DFT results

compound & symmetry & theory & mean electronic relative permittivity & long-wavelength refractive index (mean over directions) \\
\hline
monoclinic Al1 Ga1 S1 Se2 & Cc & GGA-PBEsol & 5.354 & 2.314 \\